DFT results

CHGNet 0.3.0 (machine-learned potential) predicts that FeSc2BaO6 (R-3) ([0001], [1-100] shear strain component = +1.5%) has a total energy per atom referenced to zero strain of 0.243 meV per atom and a σ_shear of 0.330 GPa.
PBEsol predicts that ZnMg2As2 (Ibam) (uniaxial strain ∥ [001]: +1.5%) has a cell volume per atom of 19.6 Å³/atom.
PBEsol gives SnRh4Y2Mg2Si3 (P-1) (P-1 chemical order, 42% hetero-pairs) a near-Fermi-level density of states (DOS, window half-width ≈ 0.4 eV) of 0.454 states/eV per atom and a total-energy difference E − E(ordered Cm) of -6.678 meV per atom.
LDA gives WTaO5 (C2/c) (remark: doubtful: it includes the strain energy of another functional's geometry) a heat of formation of -2.68 eV/atom.
LDA gives BiInAu2Pt (P3m1) a computed band-gap energy of 0.00 eV.
PET-OMat-S (machine-learned potential) gives In3CuLa4 (P4/mmm) a bulk modulus of 47 GPa.
HSE06 gives ZrNb3Pt8 (Immm) a heat of formation of -0.94 eV/atom.
HISS gives Al4Pd5Y (P4/mmm) (uniaxial strain ∥ [100]: -0.75%) (remark: doubtful) a near-Fermi-level density of states (DOS, window half-width ≈ 0.2 eV) of 0.297 states/eV per atom.